Simulation summary

| Compound | Symmetry | Method | Calculated band gap Eg [eV] |
|---|---|---|---|
| Mn3FeTa2N6 | P2_1 | DFT (r2SCAN) | 0.5 |